DFT results

GaN in P63mc, interstitial O at the threading screw (c-type) dislocation, Burgers vector [0001], line along [0001], lowest core structure found, one defect per 10.4 Å of line / DFT-r2SCAN (remark: this method missed its lab check in Si; the core shifts or is rebuilt, so it depends on the defects' spacing) / binding energy to the dislocation (positive if they attract, Fermi level at mid-gap, charge +2 at the core and 0 in the bulk): 3.74 eV / binding energy to the dislocation (positive if they attract, charge +2): 4.12 eV / binding energy to the dislocation (positive if they attract, charge +1): 3.94 eV / binding energy to the dislocation (positive if they attract, charge 0): 3.73 eV / binding energy to the dislocation (positive if they attract, charge -2): 3.36 eV
InP in F-43m, Te_P substitutional defect at a 90° Shockley partial with P core, Burgers vector 1/6⟨112⟩, line along ⟨110⟩, glide plane (111), core structure: glide set, with the double-period reconstruction, one defect per 16.7 Å of line / HSE06 on r2SCAN geometries (remark: the same calculation in r2SCAN missed its lab check in Si; only the best place tried, as it's hardly bound or is repelled; includes the potential of a charged line, which depends on the cell) / binding energy to the dislocation (positive if they attract, charge +1): -0.01 eV
GaAs in F-43m, As vacancy sitting at the Ga core of a Lomer edge dislocation, Burgers vector 1/2⟨110⟩, line along ⟨110⟩, glide plane (001), core structure: 5/7 ring, one defect per 16.0 Å of line / DFT-r2SCAN (remark: this method missed its lab check in Si; may be much too strong, as the cell's other dislocations add to the shear; the clean dislocation would itself be charged; includes the potential of a charged line, which depends on the cell; the crystal between the cell's cores is strongly sheared) / binding energy to the dislocation (positive if they attract, charge +1): 2.25 eV
SiC in F-43m, interstitial Na at the C core of the Lomer edge dislocation, Burgers vector 1/2⟨110⟩, line along ⟨110⟩, glide plane (001), core structure: 5/7 ring, one defect per 12.3 Å of line / HSE06 on r2SCAN geometries (remark: the same calculation in r2SCAN missed its lab check in Si; the crystal between the cell's cores is strongly sheared) / binding energy to the dislocation (positive if they attract, Fermi level 0.34 eV above the valence band): 4.83 eV / binding energy to the dislocation (positive if they attract, Fermi level 2.18 eV above the valence band): 4.83 eV
Si in Fd-3m, Ru replacing Si at a full screw dislocation, Burgers vector 1/2⟨110⟩, line along ⟨110⟩, core structure: glide set, reconstructed with a double period, one defect per 15.4 Å of line / HSE06 on r2SCAN geometries (remark: the same calculation in r2SCAN missed its lab check) / binding energy to the dislocation (positive if they attract, charge 0): 0.31 eV
Zr in P6<sub>3</sub>/mmc, scandium on the zirconium site at the prism-plane a-type edge dislocation, b = 1/3⟨11-20⟩, ξ ∥ [0001], gliding on (1-100), periodic images of the defect 10.2 Å apart along the line / r2SCAN on PBEsol geometries (remark: this method missed its lab check in other metals; only the best place tried, as it's hardly bound or is repelled) / binding energy to the dislocation (positive if they attract): 0.00 eV
BAs in F-43m, Ge substituting for B at the As core of a 30° Shockley partial, Burgers vector 1/6⟨112⟩, line along ⟨110⟩, glide plane (111), core structure: glide set, with its core atoms paired along the line, one defect per 13.5 Å of line / HSE06 on r2SCAN geometries (remark: the same calculation in r2SCAN missed its lab check in Si; includes the potential of a charged line, which depends on the cell) / binding energy to the dislocation (positive if they attract, Fermi level 0.12 eV above the valence band): 0.49 eV / binding energy to the dislocation (positive if they attract, Fermi level 1.16 eV above the valence band): 1.17 eV
AlSb in F-43m, Zn_Al substitutional defect at a 30° Shockley partial with Al core, Burgers vector 1/6⟨112⟩, line along ⟨110⟩, glide plane (111), core structure: glide set, with its core atoms paired along the line, one defect per 17.5 Å of line / DFT-r2SCAN (remark: this method missed its lab check in Si; only the best place tried, as it's hardly bound or is repelled; includes the potential of a charged line, which depends on the cell) / binding energy to the dislocation (positive if they attract, charge -1): -0.05 eV
Ge in Fd-3m, Hf dopant on the Ge lattice site at the Shockley partial with 90° between its line and Burgers vector, Burgers vector 1/6⟨112⟩, line along ⟨110⟩, glide plane (111), core structure: glide set, with the double-period reconstruction, one defect per 16.1 Å of line / DFT-r2SCAN (remark: this method missed its lab check in Si) / binding energy to the dislocation (positive if they attract, charge 0): 1.30 eV